Formula & Case & Method & Remark & Ea from the adsorbed state [eV] \\
\hline
amorphous SiO2 slab with an areal density of 4.1 OH per nm² & etch step (*O)2Si(OH)2 + HF(g) → (*O)SiF(OH)2 + *OH (HF breaking the Si-O back bond, with a neighbouring group of the surface as the proton's relay), at a site where one Si atom starts bonded to O at 1.60, O at 1.63, O at 1.64, O at 1.64 Å, 1.45 nm² cell & ωB97M-V//r²SCAN+rVV10 with a CCSD(T) cluster correction & r2SCAN+rVV10 missed its lab check on barriers; one patch of a glass that a learned potential made; one site of one small amorphous model; the surface is metastable, as it has a lower form & 2.26 \\